{"formula": "La_Sr-doped cubic SrTiO3 (Pm-3m) at 6.25% Sr-site occupancy (1.0×10^21 cm^-3)", "case": "periodic array of neutral dopants, at the undoped r2SCAN lattice, site symmetry m-3m", "xc": "r2SCAN meta-GGA", "remark": "not checked against measurements; forms that distort the whole host were lower", "average first-shell distance around lanthanum [angstrom]": 2.716, "magnitude of the La off-centring from the lattice site [angstrom]": 0.00, "mean NN distance d_NN of the replaced atom (undoped host) [angstrom]": 2.762}